At the ωB97M-V/SMD//B3LYP-D4 level, the aqueous cleavage of the Si-F bond of Si(OSiH3)3-F (a cluster model of fluorinated SiO2) by HO2⁻ (keeping its O-O bond) (3 additional explicit water molecules, 1 M etchant, associative mechanism) (remark: this method missed its lab check; the change with temperature is unreliable) shows a Gibbs energy of activation at 80 °C taken as the largest increase from the reactants or any preceding minimum of 37.2 kJ mol⁻¹ and a log₁₀(k_TST/s⁻¹) per bond (80 °C, [etchant] = 1 M) of 7.4.

At the ωB97M-V/SMD//B3LYP-D4 level, the aqueous cleavage of the Ge-H bond of GeH(GeH3)2-H (a cluster model of germanium) by two HF (3 extra explicit H2O, [preassociated etchant] = 1 M, direct route, no adduct) (remark: this method missed its lab check; the change with temperature is unreliable; ωB97M-V's barriers for Ge and SiGe are far above those from measured etch rates) shows a Gibbs energy of activation at 80 °C taken as the largest increase from the reactants or any preceding minimum of 149.0 kJ mol⁻¹ and a decadic logarithm of the Eyring–Polanyi rate per bond in s⁻¹ at 80 °C with the pre-formed etchant complex at 1 mol dm⁻³ of -9.2.

According to ωB97M-V/SMD//B3LYP-D4, the aqueous cleavage of the Si-Cl bond of Si(OSiH3)3-Cl (a cluster model of SiO2 with leftover Cl) by HF (3 more waters included explicitly, 1 mol dm⁻³ etchant, proceeds directly with no adduct) (remark: this method missed its lab check; the change with temperature is unreliable) has a Gibbs energy of activation at 80 °C taken as the largest increase from the reactants or any preceding minimum of 62.2 kJ mol⁻¹ and a log₁₀(k_TST/s⁻¹) per bond (80 °C, [etchant] = 1 M) of 3.7.

According to ωB97M-V/SMD//B3LYP-D4, OH⁻-induced rupture of the Si–O linkage of Si(CH3)3-OSi(CH3)3 in aqueous medium (3 additional explicit water molecules, 1 M etchant, associative mechanism) (remark: this method missed its lab check; the change with temperature is unreliable) has a Gibbs energy of activation at 80 °C taken as the largest increase from the reactants or any preceding minimum of 93.3 kJ mol⁻¹ and a log₁₀(k_TST/s⁻¹) per bond (80 °C, [etchant] = 1 M) of -0.9.